DFT results

1. SrV2O6 (space group C2/m), Li on Sr's site: r2SCAN with HSE06 band edges (remark: further charges may be stable; The perfect crystal gains by a distortion that a defect or a carrier set off in another calculation, so it is probably unstable at 0 K, and these numbers are for the undistorted form) no. of unpaired electrons for defect charge +2 1, no. of unpaired electrons for defect charge +1 0.00, no. of unpaired electrons for defect charge -1 0.00